First-principles data

| Crystal | Symmetry | System | Method | Result |
|---|---|---|---|---|
| NbV2RuO8 | Cm | [001] axis strained uniaxially by +0.75% | PBEsol | density of states within about 0.4 eV of the Fermi level 0.355 states/eV per atom; spin polarisation near the Fermi level 40.44 %; largest spin moment on one atom 0.722 μB; energy relative to the unstrained cell 0.280 meV/atom; uniaxial stress, positive in tension 1.233 GPa |
| HfWN2 | P-6m2 | P-6m2 order with 25% unlike pairs | RPBE | density of states within about 0.4 eV of the Fermi level 0.172 states/eV per atom |